crystal; symmetry; case; functional; remark; effective mass of electrons [mₑ]
monoclinic C6H4Br2O2S; Pc; (001) plane strained biaxially by +2%; HSE06+D3(BJ); -; 0.95
triclinic C11H13ClN2O; P-1; +1.5% uniaxial deformation along [100]; HSE06+D3; doubtful; 4.83
tetragonal HfSi5N8; I-4; -; GFN1-xTB (tight binding); -; 4.36
monoclinic C12H12S4; P2_1/c; at 2 gigapascals; rVV10; doubtful: the cell isn't fully relaxed; 9.27
orthorhombic GeClF3; Cmc2_1; at 3 gigapascals; r2SCAN meta-GGA; -; 0.60
trigonal NiPt2Hf3Si3; P3m1; -; TASK; -; 0.99
tetragonal TaYN2O; P4mm; at 10 gigapascals; DFT (PBEsol); -; 0.20
tetragonal GaTlLi2Se4; I-42m; -; r2SCAN meta-GGA; -; 0.16
triclinic TeBr; P-1; -; r2SCAN+D3(BJ); -; 0.31
cubic monocalcium silicate perovskite; Pm-3m; -; DFT-LDA; -; 0.39
tungsten bronze Nb5LaK2O15; -; (001) plane strained biaxially by -3.6%; HSE06 hybrid DFT; -; 0.71
InGa6P5As2; R3m; -; r2SCAN meta-GGA; -; 0.14